According to r2SCAN+rVV10, the reaction [C2H3O2]* + Hf(MeCp)2Me2 → Me* + [C2H3O2]Hf(MeCp)2Me* (Hf(MeCp)2Me2 = dimethylbis(methylcyclopentadienyl)hafnium) at a full inhibitor layer of acetic acid (bound by AcOH → C2H3O2* + ½ H2; 7.4 per nm²), less one molecule per cell, on clean W(110) (supercell area of 1.48 nm²) (remark: not checked against measurements; from a constrained structure, not a true saddle; its electronic state is in doubt) has an activation barrier (from the adsorbed state) of 4.24 eV.